Computed values

- YInF6 (space group P4/mmm, tetragonal), -1.5% biaxial strain in the (110) plane: r2SCAN+SOC E_strain 3.841 meV/atom, mean biaxial stress (tension positive) -2.169 GPa
- SrCaTi2O6 (space group Cmmm), -1% biaxial strain in the (001) plane: GGA-PBE E_strain 2.385 meV/atom, mean biaxial stress (tension positive) -3.042 GPa
- SnTe, nanosheet, +1.5% uniaxial strain in its plane, at right angles to a shortest lattice vector, other dimensions held: GGA-PBEsol E_strain 1.680 meV/atom, σ2D (uniaxial, tensile positive) 0.713 N/m
- Sn5SiGe6 (space group P3m1), -2% biaxial strain in the (11-20) plane: SevenNet-0+D3(BJ) (machine-learned potential) E_strain 3.909 meV/atom, mean biaxial stress (tension positive) -1.128 GPa
- NaLiTe2 (space group P63/mmc), +1.5% biaxial strain in the (0001) plane, other dimensions held: GGA-PBE E_strain 2.158 meV/atom, mean biaxial stress (tension positive) 0.749 GPa
- Ba2HfTe4 (space group I4/mmm, tetragonal), +0.8% biaxial strain in the (001) plane: GGA-PBEsol E_strain 1.202 meV/atom, mean biaxial stress (tension positive) 0.690 GPa
- MoCoSi (space group F-43m, cubic), -3% biaxial strain in the (001) plane, other dimensions held: PET-OMat-S (machine-learned potential) E_strain 36.97 meV/atom, mean biaxial stress (tension positive) -15.08 GPa
- Cd3TeS2 (space group Cmc2_1, orthorhombic), +3.6% uniaxial strain along [100]: GGA-PBEsol E_strain 4.659 meV/atom, uniaxial stress (+ tensile, − compressive) 1.552 GPa
- Ba2TiSnO6 (space group P4/mmm), +0.5% biaxial strain in the (001) plane: DFT-LDA E_strain 0.705 meV/atom, mean biaxial stress (tension positive) 1.716 GPa
- Fe2PtNi9 (space group Cmmm, orthorhombic), +0.8% uniaxial strain along [100]: EAM (force field) E_strain 0.432 meV/atom, uniaxial stress (+ tensile, − compressive) 1.528 GPa
- galena (PbS) (space group Fm-3m, cubic), +3.6% uniaxial strain along [111], other dimensions held: PET-MAD-S 1.6 (machine-learned potential) E_strain 8.283 meV/atom, uniaxial stress (+ tensile, − compressive) 2.718 GPa
- Cd2SSe (space group P-6m2, hexagonal), +2.4% biaxial strain in the (0001) plane: r²SCAN E_strain 8.938 meV/atom, mean biaxial stress (tension positive) 2.821 GPa
- TaNbN2 (space group P-6, hexagonal), -0.8% biaxial strain in the (0001) plane: PET-OMat-S (machine-learned potential) E_strain 2.937 meV/atom, mean biaxial stress (tension positive) -5.119 GPa
- In3GaTe2Se2 (space group F222), +1.5% biaxial strain in the (100) plane, other dimensions held: GGA-PBE E_strain 1.320 meV/atom, mean biaxial stress (tension positive) 0.642 GPa
- K2Li3GaO4 (space group P2_1/c, monoclinic), -0.8% biaxial strain in the (001) plane: PET-OMat-S+D3(BJ) (machine-learned potential) E_strain 0.631 meV/atom, mean biaxial stress (tension positive) -1.050 GPa
- wurtzite GaP (space group P6_3mc, hexagonal), +1.5% biaxial strain in the (0001) plane: PET-OMat-S (machine-learned potential) E_strain 5.455 meV/atom, mean biaxial stress (tension positive) 2.708 GPa
- BiSc2InN4 (space group P4/mmm), +2% biaxial strain in the (001) plane: PET-OMat-S (machine-learned potential) E_strain 9.704 meV/atom, mean biaxial stress (tension positive) 5.539 GPa
- Ga2TeSe (space group P-6m2, hexagonal), +1.6% uniaxial strain along [1-100], other dimensions held: PBEsol+D3(BJ) E_strain 1.586 meV/atom, uniaxial stress (+ tensile, − compressive) 1.359 GPa
- AgCuNiSn (space group Pmm2, orthorhombic), +1.5% uniaxial strain along [001]: PET-OMat-S (machine-learned potential) E_strain 0.746 meV/atom, uniaxial stress (+ tensile, − compressive) 0.992 GPa
- Si4Ge3Sn (space group Pm, monoclinic), -1.5% biaxial strain in the (100) plane: PET-MAD-S 1.6 (machine-learned potential) E_strain 5.457 meV/atom, mean biaxial stress (tension positive) -2.672 GPa
- Sr2ZnN2 (space group I4/mmm), +2% biaxial strain in the (100) plane, other dimensions held: PET-OMAD-S+D3(BJ) (machine-learned potential) E_strain 8.263 meV/atom, mean biaxial stress (tension positive) 3.512 GPa
- BaPbSn2O6 (space group Amm2, orthorhombic), -0.5% biaxial strain in the (001) plane: GGA-PBEsol E_strain 0.650 meV/atom, mean biaxial stress (tension positive) -1.508 GPa
- rhombohedral BiAlO3, -1.2% uniaxial strain along [0001]: PET-MAD-S 1.6 (machine-learned potential) E_strain 1.186 meV/atom, uniaxial stress (+ tensile, − compressive) -2.872 GPa
- WMoSeS2Te, nanosheet, -0.8% uniaxial strain along a shortest lattice vector: GGA-PBEsol E_strain 0.840 meV/atom, σ2D (uniaxial, tensile positive) -1.018 N/m